Computed values

Task: estimate the r2SCAN meta-GGA result for the polar Pca2₁ phase of ZrO₂ with 6.25 cat.% La and F on 3.12% of anion sites (zero stress, one Zr₃₀La₂O₆₂F₂ special quasirandom structure (SQS)) (remark: not checked against measurements).
Answer: Hill bulk modulus 192 GPa and Hill shear modulus 95 GPa

Task: estimate the DFT-LDA result for polar Pca2₁ HfO₂ containing Y on 6.25% of cation sites together with compensating O-site vacancies on 1.56% of O sites (zero stress, one Hf₃₀Y₂O₆₃ special quasirandom structure (SQS)) (remark: not checked against measurements).
Answer: Hill bulk modulus 230 GPa and Hill shear modulus 110 GPa

Task: estimate the DFT-LDA result for Ce-substituted Pca2₁ HfO₂, 9.38% of cation sites (zero stress, one Hf₂₉Ce₃O₆₄ special quasirandom structure (SQS)) (remark: not checked against measurements).
Answer: Hill bulk modulus 234 GPa and Hill shear modulus 111 GPa

Task: estimate the r2SCAN+rVV10 result for the polar Pca2₁ phase of ZrO₂ with 12.5 cat.% Ta and N on 6.25% of anion sites (zero stress, one Zr₂₈Ta₄O₆₀N₄ special quasirandom structure (SQS)) (remark: not checked against measurements).
Answer: Hill bulk modulus 217 GPa and Hill shear modulus 111 GPa